DFT results

- AuIr3 [R-3m, #166]: SCAN density of electronic states g(E) within roughly 0.2 eV on either side of the Fermi level 0.877 states/eV per atom, average electron speed at the Fermi level 5.435 10⁵ m/s
- HgPb3Te4 [P4/mmm, #123], pressurized to 4 GPa: SCAN (remark: doubtful: the average over energy may be far from the value at the Fermi level itself, and can even change the other way) density of electronic states g(E) within roughly 0.2 eV on either side of the Fermi level 0.321 states/eV per atom
- MoB-type WB, +3% uniaxial deformation along [100]: WC density of electronic states g(E) within roughly 0.2 eV on either side of the Fermi level 0.305 states/eV per atom
- RuI3 [P63/mcm]: rev-vdW-DF2 density of electronic states g(E) within roughly 0.2 eV on either side of the Fermi level 0.960 states/eV per atom